tetragonal ordered Mg0.5Zn0.5S (I-42d, #122), temperature: 300 by HSE06 → lattice thermal conductivity along c at 300 K by the Boltzmann equation in HSE06 15.49 W/(m K)
Sr2Pr2As3Br (R-3m), temperature: 300 by HSE06 → lattice thermal conductivity along c at 300 K by the Boltzmann equation in HSE06 1.16 W/(m K)
trigonal Co4Al2O9 (P-3c1, #165), temperature: 300 by HSE06 → lattice thermal conductivity along c at 300 K by the Boltzmann equation in HSE06 57.85 W/(m K)
calcite-type aluminum orthoborate, temperature: 300 by HSE06 → lattice thermal conductivity along c at 300 K by the Boltzmann equation in HSE06 40.58 W/(m K)
NaAgZn4Sc2O8 (R-3m), temperature: 300 by HSE06 → lattice thermal conductivity along c at 300 K by the Boltzmann equation in HSE06 5.23 W/(m K)
rhombohedral AlGe2P (R3m, #160), temperature: 300 by HSE06 → lattice thermal conductivity along c at 300 K by the Boltzmann equation in HSE06 36.83 W/(m K), rise in the lattice thermal conductivity in HSE06 at 300 K with one isotope of each element 11.5 %
rhombohedral LaZnPO (R-3m, #166), temperature: 300 by HSE06 → lattice thermal conductivity along c at 300 K by the Boltzmann equation in HSE06 5.85 W/(m K)
monoclinic ordered Ge3Sb1.5As0.5 (Pm, #6), temperature: 300 by HSE06+D3 → lattice thermal conductivity along c at 300 K by the Boltzmann equation in HSE06 2.56 W/(m K)